Computed values

## oxygen interstitial defect in a-In-Ga-O, In/Ga = 1/5, charge 0, as a peroxide ion, with O bonded to Ga at 2.00 Å, Ga at 2.09 Å, and O bonded to Ga at 1.87 Å, Ga at 1.99 Å
r2SCAN results
remark: a learned potential made the glass
oxygen–oxygen bond length: 1.466 Å
highest local vibrational mode frequency of the defect (harmonic, frozen host): 900 cm-1
average Bader effective charge of the O in question: -0.71 e

## monoclinic ZrO2 [P21/c], niobium dopant on a zirconium site paired with an oxygen vacancy defect, charge -2, spin 1/2, on the O site with 4 Zr at a mean 2.21 Å, about C1 symmetry, nucleus: Zr with 6 O at 2.02 to 2.35 Å, 3.13 Å from the atom with the most spin
PBEsol on HSE06 geometries results
remark: hardly checked against measurements for such a metal; the isotropic part lacks core polarization
axial hyperfine parameter b of ⁹¹Zr (defined by A∥ = a + 2b): -0.90 MHz